DFT results

Mg₉Tl₂Pb₂ (P4/mmm) by DFT (r2SCAN) => density 5.30 g cm⁻³, energy above the lowest-energy combination of other phases 29 meV/atom, cohesive energy E_c 2.02 eV/atom, Fermi-level density of states 0.19 per eV per atom
Li2FeO3 (Cc) by r2SCAN+U => density 3.90 g cm⁻³
Suzuki-type Li₆VCl₈ by DFT (r2SCAN) => density 2.32 g cm⁻³, energy above the lowest-energy combination of other phases -1 meV/atom, cohesive energy E_c 3.64 eV/atom; vs expt.: density 2.28 g/cm³ (powder)
TlSc₂AsSe₂ (P-3m1) by rev-vdW-DF2 => density 6.12 g cm⁻³, energy above the lowest-energy combination of other phases 7 meV/atom